Simulation summary

At the GW (G0W0 from PBEsol) level, SrCu6F8 (R-3, #148) (ε_biax = +2.25% in the (0001) plane) shows a calculated minimum vertical band gap of 1.467 eV. According to rVV10, n-butane (C4H10) (at p = 4 GPa) has a calculated minimum vertical band gap of 7.452 eV. According to r²SCAN, ordered CoPTe0.625Se0.375 (P1, #1) (ε_biax = -1% in the (001) plane) (remark: doubtful: the cell isn't fully relaxed) has an atomic volume of 15.8 A^3/atom. At the HSE06+D3(BJ) level, C14H18Br2N2Pd (P-1, #2) (at p = 4 GPa) shows a calculated band gap of 3.79 eV. According to vdW-DF2, Mn2IrCo2CuAl2 (Fmm2, #42) (remark: doubtful: it includes the strain energy of another functional's geometry) has a relative energy vs. the P-4m2 ordering with 100% heteroatomic pairs of -12.95 meV per atom. At the rev-vdW-DF2 level, FePdSe4 (C2/m, #12) (UUD spin structure) (remark: doubtful) shows a total energy with respect to the ferromagnetically initialised state of 18.76 meV per Fe atom. According to HSE06, ordered Mg0.25Cd0.5Zn0.25Te (Pmm2, #25) has a calculated minimum vertical band gap of 2.008 eV. According to MACE-MPA-0 (machine-learned potential), CuCr5Se8 (F-43m, #216) (ε_biax = +1.2% in the (001) plane) has a total energy per atom referenced to zero strain of 1.411 meV per atom and a mean in-plane stress (negative in compression) of 0.887 GPa.